HSE12s run on InAl4As3Sb2 (010) surface (Imm2, No. 44), t_film = 8.4 Å finished: computed smallest direct gap = 1.753 eV
rVV10 run on SnAt2 (P63mc), sheet, 1 layer finished: electron affinity = 4.08 eV
r²SCAN run on LaRu2SiP (Fmm2, No. 42) finished: volume = 17.4 Å³ per atom
HSE06+D3(BJ) run on ZrV2Te6 (C2/m, No. 12), two-dimensional (2D) nanosheet, 2L (remark: doubtful: the k-mesh, or the interpolation on it, may be too coarse) finished: work function = 5.51 eV
LDA run on Si7C3Ge4 (P1, No. 1), Si-site Sn (Sn_Si) (site 6 of 7), substitution level 1/14 (remark: doubtful: it includes the strain energy of another functional's geometry) finished: substitution energy = 0.56 eV
GGA-PBEsol run on UFe2P2 (I4/mmm), Co substituting for Fe, 1 in 10 finished: lattice constant a = 3.748 Å, lattice constant c = 9.259 Å, mean distance from the doped site to its 4 nearest neighbours = 2.217 Å, change in volume per atom = 0.031 %
N12-SX run on CaAg2S2 (10-11) surface (P-3m1, No. 164), t_film = 9.5 Å finished: ionization potential = 5.03 eV
HSE run on MnAu2Sn6 (Immm) finished: density of states within about 0.2 eV of the Fermi level = 0.355 states/eV per atom, spin polarisation near the Fermi level = 2.95 %, largest spin moment on one atom = 4.193 μB
r2SCAN+SOC run on V2RhPd2 (I4/mmm, No. 139) finished: computed band gap = 0.00 eV
MS-B86bl run on Sr2Ni4Ga3Sn (C222, No. 21), Ni-site Zn (Zn_Ni) (site 2 of 3), substitution level 1/12 (remark: doubtful: it includes the strain energy of another functional's geometry) finished: substitution energy = 0.19 eV
r²SCAN run on K2RuF2Cl4 (C2/m, No. 12), K-site Cs (Cs_K), substitution level 1/8 finished: net spin moment of the cell = 8 μB, largest spin moment on one atom = 1.596 μB
HSE run on fergusonite GdNbO4 (110) surface, t_film = 9.6 Å finished: net magnetic moment = 1.17 μB per atom